First-principles data

Au2SbO3 (space group Pnn2) by r2SCAN+rVV10 => cell volume per atom 15.2 Å3/atom